Simulation summary

| Formula | Symmetry | Theory | Remark | Result |
|---|---|---|---|---|
| CdZnMg2Li4As4 | I-42m | r2SCAN meta-GGA | - | hole effective mass mh* harmonically averaged over directions 0.245 m_e; maximum zone-centre phonon frequency ω_max of the modelled cell 392.3 cm^-1; Li2MgZnAs2–Li2MgCdAs2 mixing energy (P-4m2 endmembers as reference) -0.205 meV atom⁻¹ |
| InSiTe3 | R-3 | rVV10 | doubtful | hole effective mass mh* harmonically averaged over directions 0.452 m_e |
| AlAgSiS4 | I-4 | PBEsol+SOC | - | hole effective mass mh* harmonically averaged over directions 1.404 m_e |
| KGeO2H | Cmcm | r2SCAN meta-GGA | doubtful | hole effective mass mh* harmonically averaged over directions 2.206 m_e |